Crystal, Space group, System, Theory, Remark, Result
tetragonal W₃Al, P4/mmm, -, r²SCAN, -, average DOS within approximately ±0.2 eV of the Fermi level 0.649 states/eV per atom
rhombohedral NiB₄, R-3m, (0001) plane strained biaxially by -1.6%, LDA, -, average DOS within approximately ±0.2 eV of the Fermi level 0.167 states/eV per atom; energy relative to the unstrained structure 4.839 meV per atom; mean in-plane stress σ∥ (positive = tensile) -7.001 GPa
BaAgNiAl5, Imm2, -, r²SCAN, -, average DOS within approximately ±0.2 eV of the Fermi level 0.287 states/eV per atom
monoclinic SrHg₂InBi, C2/m, (010) plane strained biaxially by +2%, r²SCAN, -, average DOS within approximately ±0.2 eV of the Fermi level 0.256 states/eV per atom; mean in-plane stress σ∥ (positive = tensile) 0.767 GPa
NbCo2NiSi5, P3m1, +1.5% uniaxial strain along [1-100], MS1, -, average DOS within approximately ±0.2 eV of the Fermi level 0.218 states/eV per atom
tetragonal CuSbAs₂, I-42d, (001) plane strained biaxially by -3%, HSE06, -, average DOS within approximately ±0.2 eV of the Fermi level 0.033 states/eV per atom
Ag2In2GaSn3, C222, -, r²SCAN, doubtful, average DOS within approximately ±0.2 eV of the Fermi level 0.323 states/eV per atom
antiperovskite La₃InN, Pm-3m, (001) plane strained biaxially by +4.5%, SCAN, -, average DOS within approximately ±0.2 eV of the Fermi level 0.461 states/eV per atom; energy relative to the unstrained structure 44.02 meV per atom; mean in-plane stress σ∥ (positive = tensile) 5.582 GPa
L12 TiPt₃, Pm-3m, -, rMS-RPBEl, doubtful, average DOS within approximately ±0.2 eV of the Fermi level 0.359 states/eV per atom
AuInSn, R3m, -, r²SCAN, -, average DOS within approximately ±0.2 eV of the Fermi level 0.427 states/eV per atom
NiAs-type NbS, P6₃/mmc, [1-100] axis strained uniaxially by +3%, PBEsol, -, average DOS within approximately ±0.2 eV of the Fermi level 0.636 states/eV per atom; mean magnitude of the group velocity on the Fermi surface 5.338 10⁵ m/s; energy relative to the unstrained structure 6.386 meV per atom; axial stress under uniaxial loading (tensile positive) 4.897 GPa
cubic TiMoMn₄, F-43m, (001) plane strained biaxially by -1.6%, r²SCAN, "doubtful: the average over energy may be far from the value at the Fermi level itself, and can even change the other way", average DOS within approximately ±0.2 eV of the Fermi level 1.406 states/eV per atom